First-principles data

crystal  space group  system  method  remark  initial-state chemical shift of the La 3d binding energy with respect to the defect-free host, averaged over 2 atoms located 3.1 Å from the center of the defect [eV]  initial-state shift in La 3d core-electron binding energy (ΔCEBE) from its perfect-crystal value, for a single atom 3.3 Å from the defect center [eV]  initial-state shift in La 3d core-electron binding energy (ΔCEBE) from its perfect-crystal value, for a single atom 3.4 Å from the defect center [eV]  initial-state chemical shift of the La 3d binding energy with respect to the defect-free host, averaged over 2 atoms located 4.4 Å from the center of the defect [eV]  initial-state chemical shift of the La 3d binding energy with respect to the defect-free host, averaged over 2 atoms located 5.3 Å from the center of the defect [eV]
hexagonal La2O3  P-3m1  vacancy of La next to a vacancy of O, charge -1, on the O site with 4 La at 2.37 to 2.45 Å  DFT-r2SCAN  such values missed their lab check, which had only other elements  -0.15  -0.12  -0.09  0.07  -0.32